Calculated properties

DFT-PBEsol predicts that lead hafnium zirconium oxide (Pb2HfZrO6) (Fm-3m, #225) has an average electron effective mass of 0.26 m_e.
DFT-PBEsol predicts that W5Co3Pt2 intermetallic (P4/mmm, #123) has an average DOS within approximately ±0.2 eV of the Fermi level of 0.659 states/eV per atom.
SCAN predicts that CoNiZnSn intermetallic (P4mm, #99) (+2.4% equibiaxial strain in (001)) has a calculated band gap of 0.00 eV.
DFT-PBE predicts that In2Al8P5Sb5 (Cm, #8) (under uniaxial strain of +1.5% in the [010] direction) has an average electron effective mass of 0.14 m_e.